formula, system, method, remark, initial-state O 1s binding-energy shift (relative to its element's mean in the defect-free film) [eV], initial-state O 1s binding-energy shift (relative to the same atom without the defect) [eV]
a-InGaZnO4, "O atom (bonded to 2 In, 1 Ga and 1 Zn; 3.87 Å from the defect) at an O vacancy holding one H (charge +1; as H on metal; the missing O was bonded to 1 In, 1 Ga and 1 Zn; nearest metals In at 1.9 Å, Ga at 2.3 Å, Zn at 2.4 Å, In at 2.8 Å and In at 3.4 Å)", r²SCAN, "not checked against measurements; a learned potential made the glass; without the cell's charged background, about 0.2 eV higher per unit of positive charge; with the core hole its sign may differ", 0.44, 0.14